| Compound | Space group | System | Method | Remark | Net magnetic moment [μB/atom] | observed |
|---|---|---|---|---|---|---|
| bcc Fe | Im-3m | - | DFT (PBE) | - | 2.08 | saturation moment per atom 2.2 μB (bulk) |
| titanium(III) nitride | - | (11-20) surface slab, around 7 Å in thickness | LDA (VWN) | - | 0.06 | - |
| CoMnP | Pnma | (010) surface plane, 6.8 Å thick | DFT (PBE) | - | 0.97 | - |
| Co5Fe | P-6m2 | (11-20) surface plane, 6.1 Å thick | DFT (PBEsol) | - | 1.89 | - |
| NiCo4Rh2 | Imm2 | (100) surface plane, 3.9 Å thick | DFT (PBE) | - | 1.45 | - |
| hcp Ni | P63/mmc | (0001) surface, 16.1 Å film | WC | - | 0.63 | - |
| hexagonal iron monotelluride | P6_3/mmc | - | r2SCAN meta-GGA | - | 1.05 | - |
| CdI2-type iron diiodide | - | 2D form, thickness of 2 layers | r2SCAN meta-GGA | not the ground state | 1.33 | - |